Calculated properties

Q: What does EAM (force field) give for Ta16AgAu in C2/m?
A: The shear modulus (VRH average) is 62.28 GPa, the aggregate Young's modulus Y (VRH) is 167.0 GPa, the Γ-point frequency of the computational cell's topmost phonon branch is 168.6 cm⁻¹, the mixing enthalpy with respect to I4/mmm Ta₈Au and I4/mmm Ta₈Ag is -1.336 meV per atom, the Voigt-Reuss-Hill Poisson ratio ν_VRH is 0.340 and the longitudinal sound velocity vl (polycrystalline) is 3.978 km/s.